Calculated properties

[r²SCAN] amorphous phase of InGaZnO₄ (270 K/ps quench), Ga atom (bonded to 4 O; 3.36 Å from the defect) at interstitial H (charge +1; as a hydroxyl; nearest metals Ga at 2.3 Å, Ga at 2.5 Å, In at 3.2 Å, Ga at 3.4 Å and In at 3.5 Å) (remark: such values missed their lab check; a learned potential made the glass; includes a lasting rearrangement of the glass): NQCC C_Q for Ga-71 = 20.6 MHz, asymmetry parameter of the nuclear quadrupole interaction = 0.67